Simulation summary

[r2SCAN] SrPtZnGe2 [I-4m2]: resistivity–mean free path product along the worst axis = 16.0 ×10⁻¹⁶ Ω m²
[r2SCAN] MgPd3Au2 [Cmmm]: resistivity–mean free path product along the worst axis = 16.2 ×10⁻¹⁶ Ω m²
[r2SCAN] Yb [P63/mmc]: resistivity–mean free path product along the worst axis = 27.7 ×10⁻¹⁶ Ω m²
[r2SCAN] Ti4AlCN2 [P63/mmc]: resistivity–mean free path product along the worst axis = 37.6 ×10⁻¹⁶ Ω m²
[r2SCAN] Ca4PdAg [P4/mcc]: resistivity–mean free path product along the worst axis = 21.9 ×10⁻¹⁶ Ω m²
[r2SCAN] ZrNi5P [P4/mmm]: resistivity–mean free path product along the worst axis = 33.1 ×10⁻¹⁶ Ω m²
[r2SCAN] CaFe5Si3 [Cmcm]: resistivity–mean free path product along the worst axis = 28.8 ×10⁻¹⁶ Ω m², transport spin polarization = 47 %
[r2SCAN] TiMo2Sn [Ama2]: resistivity–mean free path product along the worst axis = 42.3 ×10⁻¹⁶ Ω m²
[r2SCAN] ScHf3Co2 [Pmc21]: resistivity–mean free path product along the worst axis = 30.3 ×10⁻¹⁶ Ω m²
[r2SCAN+rVV10] Sr2MgIr [R3m]: resistivity–mean free path product along the worst axis = 21.7 ×10⁻¹⁶ Ω m²
[r2SCAN] ReGa3 [P42/mnm]: resistivity–mean free path product along the worst axis = 32.1 ×10⁻¹⁶ Ω m²
[r2SCAN] Hf6IrBi2 [P-62m]: resistivity–mean free path product along the worst axis = 60.6 ×10⁻¹⁶ Ω m²
[r2SCAN] SrAg4Al6 [P-6m2]: resistivity–mean free path product along the worst axis = 29.6 ×10⁻¹⁶ Ω m²
[r2SCAN] ScNi2Al3 [P6/mmm]: resistivity–mean free path product along the worst axis = 19.6 ×10⁻¹⁶ Ω m²
[r2SCAN] MgIrZnSi [P-6m2]: resistivity–mean free path product along the worst axis = 317 ×10⁻¹⁶ Ω m²
[r2SCAN] MgNb3Se6 [P6322]: resistivity–mean free path product along the worst axis = 82.3 ×10⁻¹⁶ Ω m²
[r2SCAN] Ni9GaAl2 [P4/mmm]: resistivity–mean free path product along the worst axis = 14.1 ×10⁻¹⁶ Ω m², transport spin polarization = 4 %
[r2SCAN] Ba2Ag5In5 [Pmmm]: resistivity–mean free path product along the worst axis = 25.8 ×10⁻¹⁶ Ω m²
[r2SCAN] Y12In3Al [P4/mmm]: resistivity–mean free path product along the worst axis = 32.6 ×10⁻¹⁶ Ω m², transport spin polarization = 5 %
[r2SCAN] Sc3InB4 [Pmmm]: resistivity–mean free path product along the worst axis = 21.9 ×10⁻¹⁶ Ω m²
[r2SCAN] V2Pd6Cu [Fmmm]: resistivity–mean free path product along the worst axis = 23.3 ×10⁻¹⁶ Ω m²
[r2SCAN] MnNi7As2Te2 [I4/mmm]: resistivity–mean free path product along the worst axis = 41.5 ×10⁻¹⁶ Ω m², transport spin polarization = 0.0 %
[r2SCAN] Ti4Ni3Pd2 [C2/m]: resistivity–mean free path product along the worst axis = 24.7 ×10⁻¹⁶ Ω m², transport spin polarization = 10 %
[r2SCAN] BaZn2Al2 [I4/mmm]: resistivity–mean free path product along the worst axis = 14.2 ×10⁻¹⁶ Ω m²
[r2SCAN] YCuIn4 [Cmcm]: resistivity–mean free path product along the worst axis = 19.2 ×10⁻¹⁶ Ω m²
[r2SCAN] Mg4AgGa5 [P4/mmm]: resistivity–mean free path product along the worst axis = 13.9 ×10⁻¹⁶ Ω m²
[r2SCAN] ScZrAs2 [P4/mmm]: resistivity–mean free path product along the worst axis = 15.9 ×10⁻¹⁶ Ω m²
[r2SCAN] ZnNb6Te8 [P-3]: resistivity–mean free path product along the worst axis = 177 ×10⁻¹⁶ Ω m²
[r2SCAN] Mg3Pd12Cu [P4/mmm]: resistivity–mean free path product along the worst axis = 10.3 ×10⁻¹⁶ Ω m²
[r2SCAN] SrCa4Mg5 [P4/mmm]: resistivity–mean free path product along the worst axis = 14.0 ×10⁻¹⁶ Ω m²
[r2SCAN] Ti2Rh2Au [P4/mbm]: resistivity–mean free path product along the worst axis = 15.2 ×10⁻¹⁶ Ω m²
[r2SCAN] LaZnC [C2/m]: resistivity–mean free path product along the worst axis = 32.2 ×10⁻¹⁶ Ω m², transport spin polarization = 0.0 %